DFT results

Task: estimate the PBE+D3(BJ) result for Mg3SbAs (C2/m).
Answer: effective mass of electrons 0.22 m₀

Task: estimate the DFT-PBEsol result for a (100) slab of TaTi (No. 65) (8.1 Å film).
Answer: average nearest-neighbour interatomic distance 2.731 Å, z_max − z_min of the slab's atomic positions 6.276 Å and minimum atomic pair distance r_min 2.698 Å

Q: What does RPBE give for the point defect C_i× in MgCaGe2Si2 (No. 160) (24-atom cell)?
A: The density of states within about 0.4 eV of the Fermi energy is 0.164 states/eV per atom.

Q: What does DFT-PBE give for the (11-20) surface of Ge2STe (R3m) (10.0 Å film)?
A: The electron affinity is 4.08 eV.